pristine tungsten (110) substrate, surface W atom (bonded to 10 W, and to 2 C and Ru of the adsorbate; level with the adsorbate-free surface's top heavy atom; one of 2 alike) beside intact adsorbed (benzene)(1,3-cyclohexadiene)ruthenium, areal coverage of 0.88 per square nanometer by RPBE ΔSCF on r²SCAN+rVV10 geometries (remark: its lab check passed, but had no case like this; partly dissociated, with a bond stretched by over 18%) → W 4f7/2 BE (vs. E$_{F}$, one-point calibration to experiment) 31.19 eV, XPS chemical shift of W 4f7/2 from the substrate component -0.20 eV